DFT results

monoclinic ordered Sn0.1Ge0.9 in Cm, In atom occupying a Ge lattice site (site 4 of 5), 1 in 27
functional: DFT-r2SCAN
density of states N(E) averaged over approximately E_F ± 0.4 eV: 0.130 states/eV per atom

monoclinic Sc8P3S4 in C2/m, neutral vacancy on the S sublattice (site 3 of 3), 30-atom cell
functional: DFT (LDA)
density of states N(E) averaged over approximately E_F ± 0.4 eV: 0.481 states/eV per atom

tetragonal SrRu2BGe2 in P4/mmm, K atom occupying a Sr lattice site, 1 in 4
functional: r²SCAN+SOC
density of states N(E) averaged over approximately E_F ± 0.4 eV: 0.295 states/eV per atom

LaZr7Si4 in Immm, close pair
functional: DFT-HSE06
density of states N(E) averaged over approximately E_F ± 0.4 eV: 0.557 states/eV per atom

orthorhombic Ta2AuAl in Immm
functional: DFT-r2SCAN
density of states N(E) averaged over approximately E_F ± 0.4 eV: 0.549 states/eV per atom

rhombohedral CoRu3GeSi3 in R3
functional: DFT-HSE06
density of states N(E) averaged over approximately E_F ± 0.4 eV: 0.292 states/eV per atom
spin polarization ratio near the Fermi energy: 65.71 %
largest local magnetic moment (spin contribution): 1.478 Bohr magnetons

cubic Ta3Cu in Pm-3n
functional: DFT-r2SCAN
density of states N(E) averaged over approximately E_F ± 0.4 eV: 1.100 states/eV per atom

monoclinic TaTe2Br2 in C2/m
functional: rVV10
density of states N(E) averaged over approximately E_F ± 0.4 eV: 0.344 states/eV per atom

tetragonal MgLa2Au3Ga4 in P-4m2, neutral native Mg interstitial, 30-atom cell
functional: HSEsol
density of states N(E) averaged over approximately E_F ± 0.4 eV: 0.340 states/eV per atom

tetragonal WS2O in P4/mmm
functional: vdW-DF-C09
density of states N(E) averaged over approximately E_F ± 0.4 eV: 0.319 states/eV per atom
Hill-averaged shear modulus G_H: 63.35 GPa
VRH Young's modulus: 165.0 GPa
Poisson's ratio from the Hill-averaged bulk and shear moduli: 0.302
longitudinal sound velocity v_l (polycrystalline): 6.507 km s⁻¹
transverse wave speed c_T in a polycrystalline solid: 3.462 km s⁻¹

monoclinic Ca3Ag2Al9 in C2/m
functional: PBEsol+D3(BJ)
density of states N(E) averaged over approximately E_F ± 0.4 eV: 0.278 states/eV per atom

BaAgBi in P-6m2, As substituting for Bi, 12.5% As
functional: HISS
density of states N(E) averaged over approximately E_F ± 0.4 eV: 0.050 states/eV per atom

BaMn2Sn2 in I4/mmm, neutral Sn-on-Mn antisite, 25-atom cell
functional: DFT-r2SCAN
density of states N(E) averaged over approximately E_F ± 0.4 eV: 0.410 states/eV per atom
spin polarization ratio near the Fermi energy: -3.00 %
net spin magnetization integrated over the cell: 4.522 Bohr magnetons
largest local magnetic moment (spin contribution): 4.261 Bohr magnetons

trigonal Mg3Y3PdAuCu in P3, neutral native Au interstitial, 27-atom cell
functional: DFT-PBEsol
density of states N(E) averaged over approximately E_F ± 0.4 eV: 0.704 states/eV per atom

hexagonal IrB3 in P63/mmc
functional: r²SCAN+D3(BJ)
density of states N(E) averaged over approximately E_F ± 0.4 eV: 0.383 states/eV per atom

δ′-dititanium nitride, vanadium atom occupying a Ti lattice site, 12.5% V
functional: HSEsol
density of states N(E) averaged over approximately E_F ± 0.4 eV: 0.339 states/eV per atom